DFT results

When HfPtAu (P4/nmm) is calculated with r²SCAN, the intraband plasma frequency is 4.42 eV, the RMS Fermi velocity is 6.82 ×10⁵ m/s, the ρ·λ is 17.5 ×10⁻¹⁶ Ω m², the minimum plasma frequency is 3.59 eV, the maximum plasma energy ħω_p is 4.78 eV and the product of resistivity and electron mean free path along the most favourable axis is 15.0 ×10⁻¹⁶ Ω m².